Crystal & Symmetry & Case & Theory & Remark & Result \\
\hline
Au$_{2}$SbTe & P-6m2, hexagonal & in the Cu$_{2}$SbTe lattice & DFT-HSE06 & - & electronic density of states near the Fermi level (within about 0.2 eV) 0.328 states/eV per atom \\
MoP & P6$_{3}$/mmc, hexagonal & - & HSE12s & - & electronic density of states near the Fermi level (within about 0.2 eV) 0.333 states/eV per atom; average v$_{F}$ 7.585 10⁵ m/s \\
BaAuGa$_{2}$Si & I4mm, tetragonal & - & MS2 & - & electronic density of states near the Fermi level (within about 0.2 eV) 0.406 states/eV per atom \\
Ca4ZnAl & P4/mmm & - & DFT-PBEsol & - & electronic density of states near the Fermi level (within about 0.2 eV) 0.779 states/eV per atom; directionally averaged bare plasma frequency 3.938 eV; intraband plasma frequency ω$_{p}$ (E ∥ ab) 3.859 eV; c-axis Drude plasma frequency 4.090 eV; ρ$_{0λ}$ averaged over transport directions 15.80 10⁻¹⁶ Ω m²; basal-plane ρλ 16.40 10⁻¹⁶ Ω m² \\
D022 VPd$_{3}$ & - & - & optB88-vdW & - & electronic density of states near the Fermi level (within about 0.2 eV) 0.854 states/eV per atom; average v$_{F}$ 2.904 10⁵ m/s; spin polarization near the Fermi level 33.09 %; max. atomic spin moment m$_{s}$ 0.594 Bohr magnetons \\
LaAl$_{3}$ & Pm-3m, cubic & - & WC & doubtful & electronic density of states near the Fermi level (within about 0.2 eV) 0.468 states/eV per atom; average v$_{F}$ 5.856 10⁵ m/s \\
CaAuInGa & C2/m & at 1.5 GPa & DFT-HSE06 & - & electronic density of states near the Fermi level (within about 0.2 eV) 0.241 states/eV per atom \\
ScGe & Cmcm, orthorhombic & -0.8% equibiaxial strain in (001) & DFT-HSE06 & - & electronic density of states near the Fermi level (within about 0.2 eV) 0.391 states/eV per atom; average v$_{F}$ 5.886 10⁵ m/s; E$_{strain}$ 1.551 meV/atom; direction-averaged in-plane stress σ$_{ip}$ (positive for tension) -1.741 GPa \\
AuGa & P6$_{3}$/mmc, hexagonal & - & DFT-HSE06 & - & electronic density of states near the Fermi level (within about 0.2 eV) 0.277 states/eV per atom; average v$_{F}$ 12.95 10⁵ m/s \\
A15 V3Au & Pm-3n & +2.4% biaxial strain in the (001) plane & DFT-HSE06 & doubtful: the average over energy may be far from the value at the Fermi level itself, and can even change the other way & electronic density of states near the Fermi level (within about 0.2 eV) 0.790 states/eV per atom \\
Ba$_{2}$Zn$_{3}$Si & P-6m2, hexagonal & - & DFT-HSE06 & - & electronic density of states near the Fermi level (within about 0.2 eV) 0.448 states/eV per atom \\
Nb$_{2}$Pt & I4/mcm, tetragonal & -0.8% equibiaxial strain in (001) & DFT-PBEsol & - & electronic density of states near the Fermi level (within about 0.2 eV) 0.959 states/eV per atom; E$_{strain}$ 3.186 meV/atom; direction-averaged in-plane stress σ$_{ip}$ (positive for tension) -3.647 GPa \\